Rh2Co3SrP2 (Cm) was studied in optB86b-vdW (remark: doubtful: it includes the strain energy of another functional's geometry), where its ΔE_mix vs. Immm SrRh5P2 and Immm SrCo5P2 equals 15.01 meV atom⁻¹.